| formula | space group | system | functional | remark | surface energy [J/m2] |
|---|---|---|---|---|---|
| BeSiSb2(001) | No. 122 | - | r2SCAN+rVV10 | - | 1.08 |
| GaAsO4 | I41md | (310) surface | r2SCAN | - | 1.03 |
| Cs3Al3OSe4S | P-1 | (100) surface | r2SCAN | - | 0.09 |
| hexagonal delafossite CuScO2(21-30) | - | - | r2SCAN | - | 1.11 |
| Cr3BeSiB4(112) | No. 44 | spin polarisation off | PBEsol | - | 2.29 |
| Tl5SrTiNbSe8(010) | No. 18 | - | r2SCAN+rVV10 | - | 0.32 |
| RbBa3O2(110) | No. 63 | - | r2SCAN | - | 0.10 |
| ScMnCo2Si2 | P21/m | (100) surface | r2SCAN | - | 2.15 |
| LiBiTe2(211) | No. 141 | - | r2SCAN+rVV10 | - | 0.35 |
| Li2Ti3Pd2AuIn3 | P3m1 | (01-12) surface | r2SCAN | may be polar | 1.53 |
| CdAs4(110) | No. 92 | - | r2SCAN+rVV10 | - | 0.69 |
| Ca3Mg6Ge2Si3(10-12) | No. 176 | - | r2SCAN | - | 0.97 |
| Rb2Ag5Au5 | Pmmm | (201) surface | r2SCAN | - | 0.66 |
| HfTiN2(110) | No. 123 | - | r2SCAN | - | 1.56 |
| LaSnBi | Cmcm | (151) surface | r2SCAN | - | 0.83 |
| In4BiTe2(111) | No. 141 | - | r2SCAN+rVV10 | - | 0.37 |